Simulation summary

Crystal & Space group & System & Theory & Remark & Result \\
\hline
MoTa$_{2}$ & P$\bar{3}$m1 & - & PET-OMat-S (machine-learned potential) & - & E$_{f}$ -0.1 eV/atom \\
Ba$_{2}$NbO$_{6}$Ti & P4/mmm & - & DFT (PBE) & - & density 6.229 g/cm3; avg. NN distance r$_{NN}$ 2.198 Å; lattice parameter a 4.086 Å; length of lattice vector c 8.167 Å; average distance from the Ba site to its 12 nearest neighbors 2.889 Å \\
Ni3Ag3Sn2 & Amm2 & - & MACE-MPA-0 (machine-learned potential) & - & Voigt–Reuss–Hill shear modulus 27.31 GPa; VRH Young's modulus 75.00 GPa \\
MgP$_{2}$Ru & R3m & under 2 GPa & DFT (PBEsol) & - & density of states within about 0.2 eV of the Fermi energy 0.841 states/eV per atom; average band velocity magnitude at E$_{F}$ 3.504 10⁵ m/s \\
Ba$_{4}$O$_{10}$Ti$_{3}$ & Cmce & uniaxial ε_[010] = -2.25%, ε$_{⊥}$ = 0 & SevenNet-l3i5 (machine-learned potential) & - & strain energy E$_{s}$ 4.633 meV/atom; longitudinal stress in uniaxial tension (+) or compression (−) -4.781 GPa \\
GeN$_{4}$Si$_{2}$ & Pm & - & DFT (PBE) & - & shortest Ge nearest-neighbour distance 1.829 Å; longest Ge–X distance (X = first-shell neighbor) 1.873 Å \\
CFe$_{3}$ & Cmcm & under 6 GPa & DFT (PBEsol) & - & density of states within about 0.2 eV of the Fermi energy 0.884 states/eV per atom; spin polarization near the Fermi level -9.76 %; maximum local spin moment 1.841 μB \\
K2NaScF6 & P4/mmm & +1.6% biaxial strain in the (110) plane, other dimensions held & PET-OMat-S (machine-learned potential) & - & strain energy E$_{s}$ 2.541 meV/atom; direction-averaged in-plane stress σ$_{ip}$ (positive for tension) 1.502 GPa \\
MoTe$_{4}$V & P$\bar{6}$m2 & - & DFT-LDA & doubtful: it includes the strain energy of another functional's geometry & E$_{f}$ -0.3 eV/atom \\
O$_{6}$PbTe$_{2}$ & P2$_{1}$/c & - & MACE-MPA-0 (machine-learned potential) & doubtful: it relaxed to a cell whose proportions differ from the given one's by over 8% & lowest zone-centre optic mode frequency (negative when imaginary) 38.46 cm^-1 \\
BrCu$_{2}$KP & I4mm & under 2 GPa & LAK & - & mean atomic volume 22 Å³/atom \\
AlGaO$_{3}$ & Cm & uniaxial ε_[100] = +4.5%, ε$_{⊥}$ = 0 & DFT (PBE) & - & avg. NN distance r$_{NN}$ 1.862 Å; shortest Al nearest-neighbour distance 1.802 Å; longest Al–X distance (X = first-shell neighbor) 2.078 Å \\
Ag$_{2}$O$_{3}$Si & Cmcm & - & r2SCAN meta-GGA & - & E$_{f}$ -1.6 eV/atom \\
ordered Ga$_{0.4}$Al$_{0.6}$P$_{0.4}$As$_{0.6}$ & Cm & +1.2% (001) biaxial strain & DFT (PBE) & - & strain energy E$_{s}$ 2.357 meV/atom; direction-averaged in-plane stress σ$_{ip}$ (positive for tension) 1.431 GPa \\
SrHfS3 & P3m1 & - & DFT (PBEsol) & - & calculated electronic band gap 1.2 eV \\
cubic Cl$_{6}$K$_{2}$Te & - & under 4 GPa & r2SCAN meta-GGA & - & electron effective mass 0.44 m0 \\
Sn4S5Te3 & Cm & +3% biaxial strain in the (100) plane, other dimensions held & DFT-LDA & - & density of states within about 0.4 eV of the Fermi energy 0.247 states/eV per atom \\
SnGeAs2 & I-42d & - & DFT (PBEsol) & - & density 5.914 g/cm3; avg. NN distance r$_{NN}$ 2.557 Å; lattice parameter a 6.917 Å; length of lattice vector c 8.009 Å; average distance from the As site to its 2 nearest neighbors 2.463 Å \\
ZrSnS2Se2 & - & sheet, +2% uniaxial strain along a shortest lattice vector, other dimensions held & DFT (PBEsol) & doubtful & work function 6.2 eV \\
BiLi$_{2}$NbO$_{6}$ & R3 & +0.5% axial strain in the [0001] direction & PET-OMat-S (machine-learned potential) & - & mean atomic volume 12 Å³/atom \\
CGe$_{5}$Sn$_{2}$ & R3m & - & PET-OMat-S (machine-learned potential) & - & mean atomic volume 23 Å³/atom \\
ordered Zr$_{0.5}$Ti$_{0.5}$WSi$_{2}$ & Pm & +0.75% (001) biaxial strain & WC & - & density of states within about 0.2 eV of the Fermi energy 0.666 states/eV per atom \\
Cs$_{2}$F$_{6}$PbSn & P4/mmm & - & DFT (PBEsol) & - & electron effective mass 0.37 m0 \\
ordered Cd$_{0.5}$Zn$_{0.5}$Se & P3m1 & uniaxial ε_[1$\bar{1}$00] = -3%, ε$_{⊥}$ = 0 & Stillinger-Weber (force field) & - & strain energy E$_{s}$ 7.997 meV/atom; longitudinal stress in uniaxial tension (+) or compression (−) -3.386 GPa \\
As$_{2}$LaLiZn & Pmmm & under 5 GPa & SevenNet-0 (machine-learned potential) & doubtful: it relaxed to a cell whose proportions differ from the given one's by over 8% & mean atomic volume 19 Å³/atom \\
LaNdO$_{3}$ & P3m1 & +0.8% (0001) biaxial strain & DFT-LDA & - & mean atomic volume 15 Å³/atom \\
CaCuP & P6$_{3}$/mmc & -1.5% (0001) biaxial strain & DFT (PBE) & doubtful & density of states within about 0.2 eV of the Fermi energy 0.156 states/eV per atom \\
ScAl3O6 & R32 & R32 order with 50% unlike pairs & rigid-ion Morse (force field) & - & mean atomic volume 9 Å³/atom \\
BrCl$_{2}$CsPb perovskite & P4/mmm & - & DFT (PBEsol) & - & Debye temperature from elastic constants 148.4 K \\
Cd$_{2}$I$_{6}$Zn & P$\bar{3}$m1 & - & PBE+D3(BJ) & - & mean atomic volume 34 Å³/atom \\
AsBInN & Cm & - & rev-vdW-DF2 & doubtful: it includes the strain energy of another functional's geometry & E$_{f}$ 0.4 eV/atom \\
GaI$_{3}$ & - & 2D slab, using the InI$_{3}$ cell parameters & HSE06+D3(BJ) & - & calculated electronic band gap 2.4 eV \\